Simulation summary

| compound | space group | case | theory | remark | Sb–C distance to the 3 nearest C neighbors [angstrom] | spring constant along the Sb–C axis for each of the 3 nearest C atoms [eV/Å²] | d(Sb–C) for the 4th nearest C atom [angstrom] | spring constant along the line from antimony to the 4th closest carbon atom [eV/Å²] |
|---|---|---|---|---|---|---|---|---|
| 4H-SiC | No. 186 | substitutional Sb impurity at the Si site (Sb_Si), 4H polytype, hexagonal (h) Si site, charge +1 | PBEsol | from a small supercell, whose images affect the defect strongly | 2.06 | 14.0 | 2.07 | 13.0 |